First-principles data

When CeB4O8H2Cl in #9 is calculated with HSE06, the optical dielectric constant is 2.83, the index of refraction is 1.68, the refractive index anisotropy (Δn) is 0.039, the sub-gap reflectivity R is 0.065 and the clamped-ion polarisability is 15.6 Å³ per formula unit.
We ran r2SCAN on IrSnSe in #14 and found that its electron Fröhlich parameter α_e is 0.585, its electron polaron binding energy is 14 meV, its electron polaron mass is 2.3 m0, its Fröhlich polaron coupling constant for holes is 0.240, its E_b (hole polaron) is 5.7 meV and its hole polaron effective mass is 0.37 m0.
We ran r2SCAN on Co5AgS8 in #216 and found that its vibrational free energy at 50 K is 48 meV atom⁻¹, its vibrational free energy at 100 K is 46 meV atom⁻¹, its vibrational free energy at 200 K is 35 meV atom⁻¹, its vibrational free energy at 298 K is 15 meV atom⁻¹, its vibrational free energy at 600 K is -87 meV atom⁻¹ and its vibrational free energy at 1000 K is -280 meV atom⁻¹.
In the lab, PbSO4 (Pnma) shows a refractive index of 1.85 (at 589 nm, single value for anisotropic crystal) and a size of the birefringence of 0.017 (anglesite, single crystal, at 589 nm). When anglesite (PbSO4) in Pnma is calculated with HSE06, the optical dielectric constant is 3.39, the index of refraction is 1.84, the refractive index anisotropy (Δn) is 0.019, the sub-gap reflectivity R is 0.087 and the clamped-ion polarisability is 8.46 Å³ per formula unit.